Calculated properties

monoclinic FeNbO₄ (#13) by r²SCAN+SOC → orbital moments (spins along [−0.28 0 1], Fe) 0.015 μB, orbital moments (spins along b, Fe) 0.015 μB
MnPt5Ga (P4/mmm) by r²SCAN+SOC → orbital moments (spins along c, Mn) 0.035 μB, orbital moments (spins along c, Ga) -0.003 μB, orbital moments (spins along a, Mn) 0.028 μB, orbital moments (spins along a, Ga) 0.001 μB
orthorhombic Sc₂CoSi₂ (#55) by r²SCAN+SOC → orbital moments (spins along a, Co) 0.053 μB, orbital moments (spins along b, Co) 0.039 μB
BaMnP2S8 (P-3) by r²SCAN+SOC → orbital moments (spins along c, Mn) -0.001 μB, orbital moments (spins along a, Mn) 0.006 μB
monoclinic BaCrSeO₆ (#5) by r²SCAN+SOC → orbital moments (spins along [0.34 0.05 1], Cr) -0.029 μB, orbital moments (spins along [−0.05 1 −0.10], Cr) -0.025 μB
cubic Ba₂CeTcO₆ (#225) by r²SCAN+SOC → orbital moments (spins along c, Ce) -0.040 μB, orbital moments (spins along c, Tc) -0.050 μB, orbital moments (spins along c, O) 0.002 μB, orbital moments (spins along a, Ce) -0.002 μB, orbital moments (spins along a, Tc) -0.048 μB, orbital moments (spins along a, O) 0.002 μB
orthorhombic MgMn₂Se₃ (#71) by r²SCAN+SOC → orbital moments (spins along a, Mn) 0.013 μB, orbital moments (spins along [0 1 −0.41], Mn) 0.013 μB
orthorhombic LaCo₆Zn₆ (#71) by r²SCAN+SOC → orbital moments (spins along b, La) -0.008 μB, orbital moments (spins along a, La) -0.010 μB
orthorhombic CrMnRh₂ (#65) by r²SCAN+SOC → orbital moments (spins along c, Cr) 0.013 μB, orbital moments (spins along c, Mn) 0.021 μB, orbital moments (spins along a, Cr) 0.011 μB, orbital moments (spins along a, Mn) 0.023 μB
VNi6Rh2 (C2/m) by r²SCAN+SOC → orbital moments (spins along [1 0 0.35], V) -0.011 μB, orbital moments (spins along [1 0 0.35], Rh) 0.023 μB, orbital moments (spins along b, Rh) 0.023 μB
tetragonal CrFeCo₂ (#123) by r²SCAN+SOC → orbital moments (spins along c, Fe) 0.046 μB, orbital moments (spins along a, Fe) 0.051 μB
LaScNi10 (Pmmm) by r²SCAN+SOC → orbital moments (spins along a, La) -0.007 μB, orbital moments (spins along b, La) -0.007 μB
monoclinic NbCoRu (#12) by r²SCAN+SOC → orbital moments (spins along [−0.18 0.08 1], Nb) 0.002 μB, orbital moments (spins along [−0.18 0.08 1], Co) 0.057 μB, orbital moments (spins along [0.28 1 0.17], Nb) 0.000 μB, orbital moments (spins along [0.28 1 0.17], Co) 0.061 μB
ThRu2 (Fd-3m) by r²SCAN+SOC → orbital moments (spins along [1 −1 −1], Ru) 0.019 μB, orbital moments (spins along [110], Th) 0.002 μB, orbital moments (spins along [110], Ru) 0.017 μB
tetragonal YFe₂Si₂B (#123) by r²SCAN+SOC → orbital moments (spins along c, Y) 0.004 μB, orbital moments (spins along c, Fe) 0.029 μB, orbital moments (spins along c, Si) -0.002 μB, orbital moments (spins along a, Y) 0.009 μB, orbital moments (spins along a, Fe) 0.046 μB
rhombohedral Hf₂NbMn₉ (#166) by r²SCAN+SOC → orbital moments (spins along a, Hf) -0.022 μB, orbital moments (spins along [0.50 1 −0.10], Hf) -0.026 μB